Simulation summary

With r²SCAN+rVV10//rev-vdW-DF2, we obtain for H loss from adsorbed H₂O to give OH* and H* on the Al/Ni termination of NiAl(110) after preadsorption of 10.7 O atoms nm⁻² (supercell area of 0.94 nm²) (remark: not checked against measurements; the surface itself rearranges; an adsorbed state may be short-lived) a reaction energy for separately adsorbed reactants and products of -0.41 eV.

With rev-vdW-DF2, we obtain for CHC(O)CHC(C)O(a) → CC(O)CHC(C)O(a) + H(a) on the Rh(211) facet (remark: not checked against measurements) a reaction energy for separately adsorbed reactants and products of -0.59 eV.

Calculations on the reaction Mo(N(CH3)2)4* + H* → Mo(N(CH3)2)3* + HN(CH3)2* on Mo(321) with rev-vdW-DF2 (remark: this method puts whole depositions too far uphill) yield a reaction energy for separately adsorbed reactants and products of -1.05 eV.

Calculations on the reaction [C2H2N3]* + HfCp(NMe2)3 → NMe2* + [C2H2N3]Hf(C5H5)(NMe2)2 (HfCp(NMe2)3 = (cyclopentadienyl)tris(dimethylamido)hafnium) at a full inhibitor layer of 1,2,4-triazole (bound by triazole + NH2* → C2H2N3* + NH3; 3.4 per nm²) on amorphous Si₃N₄ with surface densities of 4.3 NH₂ and 4.3 NH per nm² (surface cell area 1.16 nm²) with r²SCAN+rVV10 (remark: not checked against measurements; its edge-sharing tetrahedra may be unusually reactive; one patch of a glass that a learned potential made; the slab has a lower form) yield a reaction energy to the adsorbed products, relative to the separated reactants of -1.85 eV.

With RPBE//r²SCAN+rVV10, we obtain for the ligand transfer F* + Ga(CH3)3 → CH3* + GaF(CH3)2, which hands CH3 to a top Ga atom (originally bonded to 3 F and 2 O) on fluorinated β-Ga₂O₃(010) with 11.6 F/nm² (1.37 nm² supercell) (remark: not checked against measurements; the surface is metastable, as it has a lower form) an energy of the adsorbed products relative to the separated reactants, before desorption of -1.39 eV and a ΔE_rxn (separated reactants → separated products, lowest-energy surface configuration found) of -0.78 eV.

With rev-vdW-DF2, we obtain for Ti(NH₃)F₂(ads) → TiF₂(ads) + NH₃(ads) on mixed-terminated (N/Ti) TiN(100) (remark: this method puts whole depositions too far uphill) a reaction energy for separately adsorbed reactants and products of 0.16 eV.

Calculations on the reaction O-Hf(NEt2)3* + H → O-Hf(NEt2)2(NEtCHMe)* + H2 (hydrogen abstraction by a radical; following O-H* + Hf(NEt2)4 → O-Hf(NEt2)3* + HNEt2; the grafted Hf is bonded to one O and one OH of the surface) on silanol-terminated SiO₂(101) in the α-cristobalite structure, αOH = 4.9 OH/nm² (single silanols only) (1.63 nm² supercell) with HSE06-D3(BJ)//r²SCAN+rVV10 (remark: not checked against measurements) yield a reaction energy after desorption of the gaseous product, relative to the separated reactants of -0.61 eV, an E(adsorbed products) − E(separated reactants), before desorption of -0.67 eV and an energy cost of desorbing the gaseous product from the surface of 0.06 eV.

Calculations on the reaction RuO4 → RuO3* + O* at a full inhibitor layer of 1,2,4-triazole (bound by triazole → C2H2N3* + ½ H2; 5.4 per nm²), less one molecule per cell, on bare (111) face of copper (surface cell area 1.48 nm²) with optB88-vdW//r²SCAN+rVV10 (remark: not checked against measurements; the inhibitors move aside, over an unknown barrier) yield a reaction energy to the adsorbed products, relative to the separated reactants of -1.64 eV.

With rev-vdW-DF2 on r²SCAN+rVV10 geometries, we obtain for the reaction Al-N + H2O → Al-OH + H-N of one molecule with one Al-N bond in amorphous Al3O3N (at one 1.87 Å bond picked for a low transition state, with the attacked Al bonded to 3 O and 1 N, and the leaving N to 4 Al at angles of 87°, 116° and 129° to the bond) (remark: the same calculation in r2SCAN+rVV10 missed its lab check on reaction energies; a learned potential made the glass; other bonds change too; the search is unsure in glasses with a metal; the attacked bond doesn't fully break) a reaction energy relative to the gas-phase molecule and the pristine glass (negative = exothermic) of 0.41 eV.

With RPBE//rev-vdW-DF2, we obtain for the reaction HCO* → CH* + O* on Si-terminated tetragonal MoSi2(112) (remark: not checked against measurements; the surface itself rearranges) a reaction energy for separately adsorbed reactants and products of -1.24 eV.

Calculations on the reaction [C5H13O2Si]* + Mo(CO)6 → [C5H13O2Si]Mo(CO)5* + CO at a full inhibitor layer of trimethoxy(propyl)silane (bound by Si(nPr)(OMe)3 → SiC5H13O2* + CH2O* + ½ H2; 2.0 per nm²) on bare (110) face of tungsten (surface cell area 1.48 nm²) with optB88-vdW//r²SCAN+rVV10 (remark: not checked against measurements; the separated products may be too high) yield an overall energy change of reaction from isolated reactants to isolated products of 1.08 eV.

With HSE06-D3(BJ)//r²SCAN+rVV10, we obtain for the reaction H(g) + SiH2Cl* → SiH2* + HCl(g) (abstraction by a radical) at a surface C atom at a step's edge on stepped (0001) surface of 4H-SiC (bilayer step height), all other surface sites capped by H (H on an adjacent C, 2.62 nm² surface cell) (remark: not checked against measurements; other bonds change too) a reaction energy after desorption of the gaseous product, relative to the separated reactants of -0.08 eV.

With optB88-vdW//r²SCAN+rVV10, we obtain for the reaction [C6H13S]* + HfCp(NMe2)3 → NMe2* + [C6H13S]Hf(C5H5)(NMe2)2 (HfCp(NMe2)3 = (cyclopentadienyl)tris(dimethylamido)hafnium) at a full inhibitor layer of hexanethiol (bound by HexSH + OH* → C6H13S* + H2O; 4.2 per nm²), less one molecule per cell, on non-crystalline HfO₂ with 6.7 surface OH groups per square nanometer (surface cell area 1.19 nm²) (remark: not checked against measurements; one patch of a glass that a learned potential made) a reaction energy to the adsorbed products, relative to the separated reactants of -1.24 eV and an overall energy change of reaction from isolated reactants to isolated products of 0.07 eV.

With optB88-vdW//rev-vdW-DF2, we obtain for the dissociation of adsorbed Hf(NH₂)Cl₄ into adsorbed Hf(NH)Cl₄ and H on the Hf/N-terminated HfN(100) surface (remark: this method puts whole depositions too far uphill; the program warned about an electronic state) a reaction energy for separately adsorbed reactants and products of -0.34 eV.

Calculations on AlH₂(N(CH₃)₃)(ads) → AlH₂(ads) + N(CH₃)₃(ads) on Al₃Sc(111) (Al/Sc-terminated) with rev-vdW-DF2 (remark: this method puts whole depositions too far uphill) yield a reaction energy for separately adsorbed reactants and products of 0.05 eV.

With RPBE//r²SCAN+rVV10, we obtain for the etch step (*Si)2(*SiH)SiH + H2O2(g) → (*Si)2SiH(OH) + *SiH(OH) (H2O2 breaking the Si-Si dimer bond) on (2×1)-reconstructed Si(100) carrying one H on every dimer atom (1.18 nm² supercell) (remark: not checked against measurements; other bonds change too) a reaction energy from the separated reactants to the product of -4.02 eV.